Calculated properties

| formula | space group | theory | result |
|---|---|---|---|
| LaNd2Ta3O12 | P2_1 | r2SCAN+rVV10 | formation energy -3.54 eV/atom |
| Ag3InCl6 | P-31c | r2SCAN+rVV10 | calculated band gap 2.09 eV |
| K2ReH6 | Fm-3m | DFT-PBE | volume 16.8 Å³/atom |
| Cs3Pb2F11 | I4/mmm | DFT-PBEsol | volume 22.5 Å³/atom |
| K2CaFeO4 | I-4 | r2SCAN+rVV10 | calculated band gap 1.70 eV |
| BiReO5 | P2_1 | DFT-HSE06 | calculated band gap 3.90 eV |
| LuAuBi | P63/mmc | DFT-r2SCAN | bulk modulus 72 GPa |
| Na2HgO2 | I4/mmm | DFT-r2SCAN | density 6.06 g/cm³; cohesive energy 2.87 eV/atom |
| Nb(BO3)(TeO3) | P21 | an optimally tuned hybrid (PBE-based, with a spin-orbit correction) | calculated excess of the least direct gap over the band gap, by the optimally tuned hybrid 0.03 eV |
| FeTc3O12 | R-3c | DFT-HSE06 | calculated band gap 3.88 eV |
| Mo2OsB2 | P4/mbm | DFT-PBE | formation energy -0.26 eV/atom |
| ZrV2H4 | I4_1/a | r2SCAN+D4 | volume 8.2 Å³/atom |